Simulation summary

According to PBEsol on r2SCAN+rVV10 geometries, a free-standing (111) slab of nonpolar orthorhombic (Pbcn) Hf0.5Zr0.5O2 with 5 cation layers (indexing cell: 4.9 × 5.7 × 5.2 Å, cation order: alternating Hf/Zr planes, H2O coverage: 4 per 48 Å² cell on each face) (remark: the same calculation in r2SCAN+rVV10 missed its lab check) has a surface energy γ (mean of both faces, relative to the crystal and free H2O at 0 K) of -0.40 J m-2 and a ΔE_ads per H2O vs. the bare slab (exothermic if negative) of -1.286 eV.